Crystal & Space group & Case & Functional & Remark & Result & expt. \\
\hline
Fe8Ga2Sn & C2/m & (51-1) surface & DFT (r2SCAN) & - & surface energy γ 1.66 J/m2 & - \\
VMo2O6 & P42/mnm & gap: HSE06, wavelength: 193, period: 100, width: 30, height: 250 & r2SCAN+U, with independent particles & - & n_film(193 nm) 2.13; Im(ñ) of the film at 193 nm 1.26 & - \\
ScV2O6 & Cm & - & Boltzmann equation in r2SCAN+U & - & κ_C/(κ_P + κ_C) at T = 300 K (r2SCAN+U phonon BTE) 15.94 %; mean relative phonon linewidth at 300 K (r2SCAN+U) 4.2 % & - \\
monoclinic Na2Y2B2TeO10 & P2_1/c & - & the Bethe-Salpeter equation for an X-ray absorption spectrum (on r2SCAN's bands) & at one of O's 5 sites & BSE-calculated cross-section σ at the first peak of the oxygen K-edge NEXAFS spectrum 1.90 Mb & - \\
monoclinic Ca3Ga2P4 & C2/c & - & r2SCAN+rVV10 & - & max. principal κ_L (300 K, BTE, r2SCAN) 2.82 W m-1 K-1 & - \\
Mg2Si & Fm-3m & - & Meep, on r2SCAN+rVV10 with the gap of HSE06 & - & efficiency of one zone of a flat lens at a wavelength of 532 nm 46.6 % & - \\
monoclinic gallium(III) oxide & - & - & hybrid DFT (HSE06) & - & κ_ph(300 K) along a from HSE06 Boltzmann transport calculations 12.56 W m-1 K-1; b-axis lattice thermal conductivity at 300 K (HSE06, phonon BTE) 20.67 W m-1 K-1; lattice part of the thermal conductivity parallel to c at 300 K (Boltzmann transport theory, HSE06 hybrid DFT) 15.57 W m-1 K-1; cutoff MFP giving half of the total lattice thermal conductivity at 300 K by the BTE with the HSE06 hybrid functional 67.4 nm; isotopically pure mean κ_L at 300 K (HSE06, BTE) 16.49 W m-1 K-1; τ_4ph⁻¹/τ_tot⁻¹ for heat-carrying phonons at T = 300 K (HSE06, Boltzmann equation) 5.7 % & thermal conductivity 21 W/(m K) (β) \\
Li2EuSiSe4 & I-42m & - & DFT (r2SCAN) & - & bulk modulus K 39 GPa & - \\
cubic BaPdGa (111) surface & P2_13 & - & DFT (r2SCAN) & - & surface energy γ 0.76 J/m2 & - \\
trigonal Li2Cd5O5 & P3m1 & - & DFT (r2SCAN) & - & calculated density 7.03 g/cc; energy above the convex hull of competing phases 29 meV per atom; cohesive energy E_c 3.20 eV/atom; DOS at the Fermi level 0.04 per eV per atom & - \\
Nd3As2Se & Immm & (103) surface & DFT (r2SCAN) & - & surface energy γ 0.66 J/m2 & - \\
chalcopyrite lithium gallium telluride & I-42d & temperature: 300, grain: 20, mass of: Li, mass: 65.0 & Boltzmann equation in r2SCAN, with Li's mass set to 65 & - & direction-averaged κ_L (20 nm grains, 300 K, r²SCAN phonon BTE, one element's mass changed) 1.09 W m-1 K-1 & - \\
tetragonal BaZn2Sn2 & P4/nmm & - & Ziman's formula (on r2SCAN's electron-phonon coupling, with PBEsol's spin-orbit correction) & - & (1/ρ)(dρ/dT) of the phonon-limited resistivity at 300 K in r2SCAN with any SOC correction 0.344 % per K & - \\
tetragonal AgCuHgSiTe4 (102) surface & I-4 & - & DFT (r2SCAN) & - & surface energy γ 0.30 J/m2 & - \\
In6Se7 & P21/m & (102) surface & r2SCAN+rVV10 & - & surface energy γ 0.43 J/m2 & - \\
monoclinic MnMo2S4 & C2/m & - & DFT (r2SCAN) & - & total magnetic moment per atom 0.00 μB/atom & - \\
rhombohedral Li2AgAl2 & R-3m & - & DFT (r2SCAN) & - & calculated E_gap 0.00 eV & - \\
tetragonal Ag2CdO4 (001) surface & I4_1/amd & - & DFT (r2SCAN) & - & surface energy γ 0.50 J/m2 & - \\
orthorhombic BaP4Te2 & Pnma & - & r2SCAN+rVV10 & - & shear modulus 21 GPa; elastic modulus (E) 53 GPa & - \\
tetragonal AgCd2AlSe4 & I-42m & - & G0W0 from r2SCAN (with r2SCAN's spin-orbit coupling added) & - & smallest direct bandgap in single-shot GW (G₀W₀) with spin–orbit effects 2.01 eV; calculated E_g,dir − E_g (G0W0+SOC) 0.00 eV & - \\
cubic KNa2Sb (100) surface & Fm-3m & - & DFT (r2SCAN) & - & surface energy γ 0.44 J/m2 & - \\
tetragonal K2La2Ti3O10 & I4/mmm & - & r2SCAN with the gap of HSE06, with independent particles & - & Im(ñ) of the film at 633 nm 0.00; n_film(633 nm) 2.15 & - \\
hexagonal Mg2ZnAl3 & P6_3/mmc & spin-orbit: if heavy & DFT (r2SCAN) & - & electrical resistivity of a square nanowire 8 nm wide at 300 K (r2SCAN, with any SOC correction) 18.7 micro-ohm cm & - \\
Mg3MoO6 & R3 & - & DFT (r2SCAN) & - & calculated density 4.20 g/cc; energy above the convex hull of competing phases 44 meV per atom; cohesive energy E_c 5.42 eV/atom & - \\
defect chalcopyrite HgGa2Te4 & I-4 & - & DFT (r2SCAN) & - & calculated density 6.16 g/cc; energy above the convex hull of competing phases -20 meV per atom; cohesive energy E_c 2.54 eV/atom & density 6.481 g/cm³ (tetragonal defect chalcopyrite type, X-ray density) \\
tetragonal Ba3CoO5 & P4/ncc & - & DFT (r2SCAN) & - & largest site-resolved magnetic moment 2.91 μB; magnetization 0.00 T; lowest energy among non-FM spin configurations, referenced to FM -3 meV per magnetic atom & - \\
tetragonal Ta7Mo & P4/mmm & - & r2SCAN+rVV10, for the best-conducting or the mean polarisation & above a zero of ε1 at 2.09 eV that is too damped to count & lowest plasmon energy (best-conducting or mean polarization) 22.60 eV & - \\
GaAlS3 & Cc & - & a model fitted to full electron-phonon transport (PBEsol, on bands fitted to HSE06's) & - & highest direction-averaged electron power factor (PF), modelled by a fit to full matrix elements 3.2 μW/(cm K²) & - \\
tetragonal Li2HgSiSe4 & I-42m & - & Boltzmann equation in r2SCAN & - & coherence fraction κ_C/(κ_P + κ_C) at 300 K from r2SCAN BTE calculations 4.69 %; lattice thermal conductivity anisotropy ratio κ_max/κ_min at 300 K (BTE, r2SCAN) 1.32; minimum over directions of the lattice thermal conductivity κ_l at 300 K from r2SCAN Boltzmann transport 1.70 W m-1 K-1; mean ratio of phonon line width to phonon frequency at 300 K (DFT-BTE, r2SCAN) 2.34 %; lattice thermal conductivity (κ_xx + κ_yy + κ_zz)/3 at 300 K (r2SCAN, BTE) 2.06 W m-1 K-1 & - \\
orthorhombic Rb2Zn3SiP4 & C222 & - & G0W0 from r2SCAN (with r2SCAN's spin-orbit coupling added) & - & smallest direct bandgap in single-shot GW (G₀W₀) with spin–orbit effects 1.68 eV; calculated E_g,dir − E_g (G0W0+SOC) 0.00 eV & - \\
tetragonal CuZn2GaTe4 & I-42m & - & perturbation theory (r2SCAN) & - & ion-clamped dielectric constant passed to AMSET 9.4 & - \\
cubic AgTe3 & Im-3m & - & r2SCAN+rVV10 & - & bulk modulus K 60 GPa & - \\